First-principles data

Within r²SCAN for the defects, against the other code's G0W0 band edges, strontium aluminate in P2₁, monoclinic is found to have an n-type Fermi-level limit below the G₀W₀ conduction band edge of -0.07 eV. Within r²SCAN for the defects, against the other code's G0W0 band edges, spinel zinc gallate in Fd3̄m, cubic is found to have an n-type Fermi-level limit below the G₀W₀ conduction band edge of -0.41 eV.